First-principles data

r²SCAN+rVV10 gives a free-standing (100) slab of tetragonal (P42/nmc) HfO2 with 8 cation layers (HCl adsorbed on both surfaces at 1 per 37 Å² each, indexed to lattice parameters 3.6, 3.6 and 5.2 Å) (remark: not checked against measurements) an average bond length of surface Cl bonded to 1 cation of 2.41 angstrom, a mean QTAIM charge of surface chlorine bonded to 1 cation of -0.68 e, a mean cation–O bond length for 3-coordinate O at the surface of 2.09 angstrom, an average Bader charge of surface O_3c of -1.30 e, a ⟨dM–OH⟩ for surface μ_2-OH of 2.20 angstrom and a Bader group charge averaged over surface OH species with 2-fold cation coordination of -0.70 e.